{"compound": "rhombohedral InSb2Te4", "space_group": "#166", "system": "spin-orbit: if heavy", "method": "Eliashberg theory (on r2SCAN's linear response, with PBEsol's spin-orbit correction)", "ξ_clean (r²SCAN, incl. spin-orbit coupling correction, if any) [nm]": 29, "r2SCAN Fermi-surface spread of the superconducting gap Δk, including any spin-orbit correction [%]": 15, "r2SCAN λ⟨ω²⟩ with spin-orbit correction where applied [meV²]": 71}
{"compound": "cubic La3Te4", "space_group": "#220", "method": "Eliashberg theory (on r2SCAN's linear response, with PBEsol's spin-orbit correction)", "ξ_clean (r²SCAN, incl. spin-orbit coupling correction, if any) [nm]": 30, "r2SCAN λ⟨ω²⟩ with spin-orbit correction where applied [meV²]": 81, "electron-phonon-coupling-weighted log-average phonon energy [meV]": 8.3}
{"compound": "Ti2Nb2W2Zn", "space_group": "I4/mmm", "system": "spin-orbit: if heavy", "method": "Eliashberg theory (on r2SCAN's linear response, with PBEsol's spin-orbit correction)", "ξ_clean (r²SCAN, incl. spin-orbit coupling correction, if any) [nm]": 202, "r2SCAN Fermi-surface spread of the superconducting gap Δk, including any spin-orbit correction [%]": 58, "r2SCAN λ⟨ω²⟩ with spin-orbit correction where applied [meV²]": 227}
{"compound": "TaTcSi", "space_group": "P-62m", "system": "spin-orbit: if heavy", "method": "Eliashberg theory (on r2SCAN's linear response, with PBEsol's spin-orbit correction)", "ξ_clean (r²SCAN, incl. spin-orbit coupling correction, if any) [nm]": 8, "r2SCAN Fermi-surface spread of the superconducting gap Δk, including any spin-orbit correction [%]": 35, "r2SCAN λ⟨ω²⟩ with spin-orbit correction where applied [meV²]": 524}
{"compound": "rhombohedral Ta9W", "space_group": "#166", "system": "spin-orbit: if heavy", "method": "Eliashberg theory (on r2SCAN's linear response, with PBEsol's spin-orbit correction)", "ξ_clean (r²SCAN, incl. spin-orbit coupling correction, if any) [nm]": 55, "r2SCAN Fermi-surface spread of the superconducting gap Δk, including any spin-orbit correction [%]": 28, "r2SCAN λ⟨ω²⟩ with spin-orbit correction where applied [meV²]": 178}
{"compound": "tetragonal HfTe", "space_group": "#129", "system": "spin-orbit: if heavy", "method": "Eliashberg theory (on r2SCAN's linear response, with PBEsol's spin-orbit correction)", "ξ_clean (r²SCAN, incl. spin-orbit coupling correction, if any) [nm]": 581, "r2SCAN λ⟨ω²⟩ with spin-orbit correction where applied [meV²]": 70}
{"compound": "Au4Be3", "space_group": "I4/mmm", "system": "spin-orbit: if heavy", "method": "Eliashberg theory (on r2SCAN's linear response, with PBEsol's spin-orbit correction)", "ξ_clean (r²SCAN, incl. spin-orbit coupling correction, if any) [nm]": 1715, "r2SCAN λ⟨ω²⟩ with spin-orbit correction where applied [meV²]": 278}
{"compound": "tetragonal HfNb4N", "space_group": "#129", "system": "spin-orbit: if heavy", "method": "Eliashberg theory (on r2SCAN's linear response, with PBEsol's spin-orbit correction)", "ξ_clean (r²SCAN, incl. spin-orbit coupling correction, if any) [nm]": 25, "r2SCAN Fermi-surface spread of the superconducting gap Δk, including any spin-orbit correction [%]": 23, "r2SCAN λ⟨ω²⟩ with spin-orbit correction where applied [meV²]": 404}
{"compound": "trigonal Ti2NbTe6", "space_group": "#162", "system": "spin-orbit: if heavy", "method": "Eliashberg theory (on r2SCAN's linear response, with PBEsol's spin-orbit correction)", "ξ_clean (r²SCAN, incl. spin-orbit coupling correction, if any) [nm]": 137, "r2SCAN Fermi-surface spread of the superconducting gap Δk, including any spin-orbit correction [%]": 61, "r2SCAN λ⟨ω²⟩ with spin-orbit correction where applied [meV²]": 109}
{"compound": "tetragonal Ba2LaHg2Zn", "space_group": "#123", "system": "spin-orbit: if heavy", "method": "Eliashberg theory (on r2SCAN's linear response, with PBEsol's spin-orbit correction)", "ξ_clean (r²SCAN, incl. spin-orbit coupling correction, if any) [nm]": 1244, "λ⟨ω²⟩ [meV²]": 30}
{"compound": "rhombohedral Ta2B2C", "space_group": "#166", "system": "spin-orbit: if heavy", "method": "Eliashberg theory (on r2SCAN's linear response, with PBEsol's spin-orbit correction)", "ξ_clean (r²SCAN, incl. spin-orbit coupling correction, if any) [nm]": 90, "r2SCAN Fermi-surface spread of the superconducting gap Δk, including any spin-orbit correction [%]": 34, "r2SCAN λ⟨ω²⟩ with spin-orbit correction where applied [meV²]": 1309}